First-principles data

Within r²SCAN+rVV10, La₂SnPbO₂ (P4mm) is found to have an alloy formation enthalpy from the P4/nmm parent compounds LaSnO and LaPbO of 3.218 meV per atom.